Calculated properties

## Fe₅Ga (No. 12), ferromagnetic
r2SCAN results
magnetization M: 2.10 μB per atom

## Fe₂O₃Pr₂Se₂ (No. 139)
PBEsol+SOC results
magnetization M: 1.18 μB per atom

## CuFe₂Ni₃ (No. 123), +1.5% isotropic strain within the (110) plane
PBEsol results
magnetization M: 1.10 μB per atom

## IrLiMnO₆ (No. 149)
vdW-DF2 results
remark: doubtful
magnetization M: 0.15 μB per atom